CuHf4P (P4/mcc, #124); r²SCAN; average net Bader charge per Hf atom 0.77 e; average net Bader charge per Cu atom -1.42 e; average net Bader charge per P atom -1.65 e
Pd2AgO4 (C2/m, #12); r²SCAN; average net Bader charge per Ag atom 0.71 e; average net Bader charge per Pd atom 1.34 e; average net Bader charge per O atom -0.85 e
C8H5NO8U (C2/c); r2SCAN+rVV10; average net Bader charge per N atom -1.36 e; average net Bader charge per H atom 0.24 e; average net Bader charge per U atom 3.08 e; average net Bader charge per C atom 0.78 e; average net Bader charge per O atom -1.15 e
Ca2CrZrO6 (P21/c); r2SCAN+U; average net Bader charge per Ca atom 1.60 e; average net Bader charge per Cr atom 2.11 e; average net Bader charge per Zr atom 2.61 e; average net Bader charge per O atom -1.32 e
NbHf3C2N2 (R-3m, #166); r²SCAN; average net Bader charge per Hf atom 2.08 e; average net Bader charge per Nb atom 1.81 e; average net Bader charge per C atom -2.05 e; average net Bader charge per N atom -1.97 e
InSrBaSbO6 (F-43m, #216); r²SCAN; average net Bader charge per Ba atom 1.58 e; average net Bader charge per Sr atom 1.65 e; average net Bader charge per In atom 2.04 e; average net Bader charge per Sb atom 3.09 e; average net Bader charge per O atom -1.39 e
Pu3CeTl4O12 (C2/m, #12); r2SCAN+U; average net Bader charge per Tl atom 0.76 e; average net Bader charge per Ce atom 2.41 e; average net Bader charge per Pu atom 2.66 e; average net Bader charge per O atom -1.12 e
Au2Ba3Ge2 (Immm, #71); r²SCAN; average net Bader charge per Ba atom 1.26 e; average net Bader charge per Au atom -1.20 e; average net Bader charge per Ge atom -0.69 e
AlGaAu2Ba (P4/nmm, #129); r²SCAN; average net Bader charge per Ba atom 1.30 e; average net Bader charge per Au atom -1.54 e; average net Bader charge per Ga atom 0.25 e; average net Bader charge per Al atom 1.53 e
PtIr3Zr2Si4 (P-4m2, #115); r²SCAN; average net Bader charge per Zr atom 1.78 e; average net Bader charge per Ir atom -2.51 e; average net Bader charge per Pt atom -1.44 e; average net Bader charge per Si atom 1.35 e
Ba2Ge5Si3O18 (P-6, #174); r²SCAN; average net Bader charge per Ba atom 1.71 e; average net Bader charge per Ge atom 2.56 e; average net Bader charge per Si atom 3.33 e; average net Bader charge per O atom -1.46 e
HfZr2Pd4As4 (Pm); r²SCAN; average net Bader charge per Hf atom 1.71 e; average net Bader charge per Zr atom 1.70 e; average net Bader charge per Pd atom -0.46 e; average net Bader charge per As atom -0.81 e